First-principles data

transition-state theory on r2SCAN+rVV10 predicts that the reaction O-H* + Y(MeCp)3 → O-Y(MeCp)2* + MeCpH (Y(MeCp)3 = tris(methylcyclopentadienyl)yttrium) at a full inhibitor layer of aniline (bound by aniline + OH* → C6H6N* + H2O; 4.2 per nm²) on OH-terminated amorphous HfO2 (6.7 OH nm⁻²) (1.19 nm² slab cell, gas phase at 10 Pa) (remark: not checked against measurements; a surface atom is drawn up, over an unknown barrier; from a constrained structure, not a true saddle; one patch of a glass that a learned potential made; the final products' energy is unknown; with estimated vibrations) has a log10 of the net turnover frequency in s⁻¹ at 150 °C, neglecting competing reactions of -32.7, a log10 of the net turnover frequency in s⁻¹ at 250 °C, neglecting competing reactions of -27.1 and a log10 of the net turnover frequency in s⁻¹ at 350 °C, neglecting competing reactions of -23.2.